First-principles data

Q: What does PBEsol give for a neutral Rh vacancy in RhCuZn6 (Pmm2) (32-atom cell)?
A: The electronic density of states near the Fermi level (within about 0.4 eV) is 0.297 states/eV per atom.